At the a switching path (energies and Berry phases in r2SCAN+U) level, LiMnF3 (Pc) shows an ideal polarisation reversal field of 83.8 MV/cm.